{"compound": "aqueous-phase Si–Br bond cleavage by H2O in a SiH2(SiH3)–Br cluster representing silicon after halogen etching", "system": "3 further explicit waters, in pure water, associative path", "method": "r2SCAN-D4/SMD//B3LYP-D4", "remark": "this method missed its lab check", "Gibbs energy of the reactant complex relative to the separated reactants (25 °C) [kJ/mol]": 23.2, "Gibbs energy of the intermediate relative to the separated reactants (adduct, 25 °C) [kJ/mol]": 7.5, "Gibbs energy of the product complex relative to the separated reactants (25 °C) [kJ/mol]": -20.1}
{"compound": "HF-induced splitting of SiH2(GeH3)-GeH3 (SiGe model cluster) at its Si–Ge bond with H3O⁺ as co-reactant under aqueous conditions", "system": "3 further explicit waters, etchant at 1 mol/L, its parts already together, direct path with no adduct", "method": "ωB97M-V/C-PCM//B3LYP-D4", "remark": "this method missed its lab check", "Gibbs energy of the reactant complex relative to the separated reactants (25 °C) [kJ/mol]": 47.7, "Gibbs energy of the transition state relative to the separated reactants (Si-F forms, Si-Ge breaks and 3 H transfers, 25 °C) [kJ/mol]": 157.1, "Gibbs energy of the product complex relative to the separated reactants (25 °C) [kJ/mol]": -22.9}
{"compound": "oxidation by aqueous H2SO5 of the Si–Si bond in silicon modeled as a SiH2(SiH3)–SiH3 cluster", "system": "3 further explicit waters, etchant at 1 mol/L, its parts already together, one-step oxidation", "method": "LC-ωPBE-D3(BJ)/SMD//B3LYP-D4", "remark": "this method missed its lab check", "Gibbs energy of the reactant complex relative to the separated reactants (25 °C) [kJ/mol]": 31.1, "Gibbs energy of the transition state relative to the separated reactants (2 Si-O bonds form, Si-Si breaks, O-O breaks and 2 H transfers, 25 °C) [kJ/mol]": 154.3, "Gibbs energy of the product complex relative to the separated reactants (25 °C) [kJ/mol]": -467.6}
{"compound": "aqueous Si(OH)2O(SiH2O)2 + HF ring-opening reaction (Si–O scission at Si(OH)2-O, cluster model of strained SiO2)", "system": "3 further explicit waters, etchant at 1 mol/L, associative path", "method": "r2SCAN-D4/SMD//B3LYP-D4", "remark": "this method missed its lab check", "Gibbs energy of the reactant complex relative to the separated reactants (25 °C) [kJ/mol]": 13.3, "Gibbs energy of the first transition state relative to the separated reactants (Si-F forms and 2 H transfers, 25 °C) [kJ/mol]": 45.5, "Gibbs energy of the intermediate relative to the separated reactants (adduct, 25 °C) [kJ/mol]": 38.4, "Gibbs energy of the product complex relative to the separated reactants (25 °C) [kJ/mol]": -8.3}